{"compound": "Ca2Ir4ZnGa3", "space_group": "P-4m2", "method": "DFT (PBEsol)", "V/N [Å³/atom]": 17.7}
{"compound": "RbCrSe2O8", "space_group": "P-3", "system": "↑↑↓ spin order", "method": "DFT (PBEsol)", "net spin moment [μB per atom]": 0.08}